DFT results

Task: estimate the r2SCAN+rVV10 result for P4/mmm SrNb4O6(001) on Pm-3m RbCaF3(100) (remark: this method failed a lab check: work of separation).
Answer: work of separation 0.90 J/m²

Q: What does r2SCAN+rVV10 give for Co(0001) in contact with V-terminated 211 MAX-structured V2AlC(0001) (remark: this method failed its lab check)?
A: The work of separation is 5.13 J/m², the work of adhesion (at most twice the metal's surface energy) is 5.10 J/m² and the contact angle is 0 degrees.

Q: What does r2SCAN+rVV10 give for P63/mmc Zn(0001) on Pnnm In4Te3(010) (remark: this method failed a lab check: work of separation)?
A: The work of separation is 0.33 J/m².

Task: estimate the r2SCAN+rVV10 result for cubic AlAs(110) grown on cubic Lu2O3(110).
Answer: work of separation 1.10 J/m², shortest distance across 1.79 Å and interface dipole 2.23 eV

Task: estimate the r2SCAN+rVV10 result for cubic HoTe(100) grown on tetragonal ZnSnAs2(100) (remark: this method failed a lab check: work of separation).
Answer: work of separation 0.97 J/m²

Task: estimate the r2SCAN+rVV10 result for CuZn(110) in contact with FeB-structured TiB(210).
Answer: work of separation 3.42 J/m², work of adhesion (at most twice the metal's surface energy) 3.23 J/m², contact angle 0 degrees and spacing 1.64 Å

Task: estimate the r2SCAN+rVV10 result for P21/c Ba2TiO4(010) on Pmc21 AlGaN2(010) [wurtzite (10-10)].
Answer: work of separation 0.97 J/m², shortest distance across 1.85 Å and interface dipole -1.42 eV

Q: What does r2SCAN+rVV10 give for tetragonal ScVO4(101) grown on monoclinic HfSe3(001)?
A: The work of separation is 0.38 J/m², the shortest distance across is 3.04 Å and the interface dipole is 0.49 eV.

Q: What does r2SCAN+rVV10 give for γ′-Cu3Al(001) grown on rhombohedral Y6WO12(10-11) (remark: this method failed a lab check: work of separation)?
A: The work of separation is 2.33 J/m².

Task: estimate the r2SCAN+rVV10 result for P63/mmc Pt2B(0001) on I-42m Cu2CdSnTe4(101) (remark: this method failed a lab check: work of separation).
Answer: work of separation 1.86 J/m²

Q: What does r2SCAN+rVV10 give for cubic ZnGa2O4(110) grown on perovskite GdScO3(001)?
A: The work of separation is 2.60 J/m² and the shortest distance across is 1.82 Å.

Q: What does r2SCAN+rVV10 give for cubic HfO2(110) grown on monoclinic ScAl3N4(010) [wurtzite (11-20)]?
A: The work of separation is 2.17 J/m², the shortest distance across is 1.78 Å and the interface dipole is -0.48 eV.

Q: What does r2SCAN+rVV10 give for tetragonal ZrSiSe(001) grown on perovskite CaSnO3(010) (remark: this method failed a lab check: work of separation)?
A: The work of separation is 0.44 J/m².

Task: estimate the r2SCAN+rVV10 result for Pnma Sb2Se3(100) on P42/mnm SnO2(100).
Answer: work of separation 0.33 J/m², shortest distance across 2.27 Å and interface dipole -1.04 eV

Q: What does r2SCAN+rVV10 give for P6/mmm NbAu2(10-11) on Pm-3n Mo3Si(110)?
A: The work of separation is 3.99 J/m², the shortest distance across is 2.44 Å and the contact potential is 0.90 eV.

Q: What does r2SCAN+rVV10 give for tetragonal Ti5Si4(100) grown on zinc-blende AlSb(110) (remark: this method failed a lab check: work of separation)?
A: The work of separation is 1.90 J/m².

Task: estimate the r2SCAN+rVV10 result for cubic TaC(100) grown on rhombohedral Bi2Te3(0001) (remark: this method failed a lab check: work of separation).
Answer: work of separation 0.59 J/m²

Task: estimate the r2SCAN+rVV10 result for orthorhombic Zn2SnO4(010) [spinel (110)] grown on cuprite Cu2O(110).
Answer: work of separation 1.43 J/m², shortest distance across 1.88 Å and interface dipole 0.13 eV

Task: estimate the r2SCAN+rVV10 result for TaN(10-11) [P-62m] grown on B2 HoMg(100).
Answer: work of separation 2.96 J/m², shortest distance across 2.36 Å and contact potential 1.03 eV

Task: estimate the r2SCAN+rVV10 result for tetragonal Si3Ge(110) [diamond structure (100)] grown on monoclinic Gd3BiO3(100).
Answer: work of separation 1.12 J/m², shortest distance across 2.70 Å and interface dipole 1.65 eV

Q: What does r2SCAN+rVV10 give for cubic ScPd3(110) grown on hexagonal Si3N4(10-10) (remark: this method failed a lab check: work of separation)?
A: The work of separation is 3.08 J/m².

Q: What does r2SCAN+rVV10 give for F-43m SiGe(110) on F-43m CdSe(110)?
A: The work of separation is 1.03 J/m² and the shortest distance across is 2.32 Å.

Q: What does r2SCAN+rVV10 give for tetragonal ZnSnP2(110) grown on tetragonal Si3Ge(112) [diamond structure (110)], fit 3?
A: The work of separation is 2.59 J/m², the shortest distance across is 2.26 Å and the interface dipole is -0.12 eV.

Q: What does r2SCAN+rVV10 give for P63/mmc Ti(10-11) on Cm AlGa3N4(010) [wurtzite (11-20)] (remark: this method failed a lab check: work of separation)?
A: The work of separation is 3.40 J/m².